Computed values

| formula | functional | remark | result |
|---|---|---|---|
| α-Ti2Se(100) contact on rhombohedral BaTiF6(10-10) | r2SCAN+rVV10 with HSE06 band edges | this method failed a lab check: a barrier's change between two metals on one substrate | electron barrier 0.51 eV; hole barrier 6.13 eV |
| Hf2Si on top of Si(111), with La segregated at the interface | DFT (r2SCAN) | - | interface energy 0.52 J/m² |
| Sr0.5Pb0.5GeO3/SrTiO3 on Sr0.5Pb0.5GeO3(001) | a dielectric-dependent hybrid + SOC | this method failed a lab check: barrier for electrons | electron barrier from the first layer into the second 1.626 eV |
| film of K(110) on B-terminated HfB2(0001) | r2SCAN+rVV10 | - | work of separation 1.95 J/m²; work of adhesion (at most twice the metal's surface energy) 0.26 J/m²; contact angle 0 degrees; spacing 2.41 Å |
| hexagonal Re(0001) contact on pyrochlore Lu2Sn2O7(110) | r2SCAN+rVV10 with HSE06 band edges | this method failed a lab check: a barrier's change between two metals on one substrate | electron barrier 0.80 eV; hole barrier 3.65 eV |
| fcc Cu(110) deposited on cubic HfO2(110) | r2SCAN+rVV10 | - | shortest distance across 1.98 Å; interface dipole 1.68 eV |
| Fm-3m Co2MnSi(110) on P-4m2 InGaP2(100) [zincblende (110)] | r2SCAN+rVV10 | - | shortest distance across 2.19 Å; interface dipole 0.31 eV |
| R-3m Ti5Al2C3(0001) on I41/amd TiO2(112) | r2SCAN+rVV10 | - | shortest distance across 2.04 Å; interface dipole -0.76 eV |